Computed values

The solute Cd on the (111) surface of Ni [Fm-3m] (unreconstructed, with the B step (close-packed, with a triangular microfacet), on the vicinal (332) surface with terraces 11.3 Å wide, one Cd per 7.3 Å of step, with Cd in place of a step-edge Ni atom) was studied in RPBE on rescaled PBEsol geometries, where its magnetic moment of Cd equals 0.0 μB.